First-principles data

Formula; Space group; System; Method; Result
WTiSi2; Pmc21; +3% biaxial strain in the (001) plane; GGA-PBEsol; "longest distance from Ti to its first shell of neighbours 2.616 Å; strain normal to the (001) plane -2.720 %"
TiGeSi2N4O2; P1, No. 1; -; MACE-MPA-0 (machine-learned potential); formation energy -1.4 eV per atom